With r2SCAN, we obtain for the (101) facet of LaScSi in I4/mmm, No. 139 (outermost layer half a plane of Sc, subsurface La) an outward displacement of the outermost Sc atoms relative to the slab centre of -0.13 Å.